Task: estimate the r²SCAN+rVV10 result for bis(cyclopentadienyl)ruthenium adsorbed on Si(100)-(2×1), with one H on each dimer atom (1.18 nm² cell) (remark: not checked against measurements).
Answer: molecular adsorption energy (negative if bound) -0.56 eV

Task: estimate the HSE06-D3(BJ)//r²SCAN+rVV10 result for Mo(CO)6 adsorbed on a full inhibitor layer of butylamine (bound by BuNH2 → C4H11N*; 1.7 per nm²) on a-Si3N4 surface bearing 4.3 NH2 groups and 4.3 NH groups per nm² (1.16 nm² supercell) (remark: not checked against measurements; one patch of a glass that a learned potential made; the slab has a lower form).
Answer: molecular adsorption energy (negative if bound) -0.63 eV